First-principles data

trigonal MgBaO2 in P3121, trigonal; HSE06; theoretical bandgap energy: 4.76 eV
α-copper iodate; r2SCAN+U; mean free path at which the normalized cumulative κ_ph reaches 0.5 at 300 K in r²SCAN+U BTE calculations: 14.8 nm; relative weight of four-phonon processes in the scattering of heat-conducting phonons at 300 K (r2SCAN+U Boltzmann transport): 13.5 %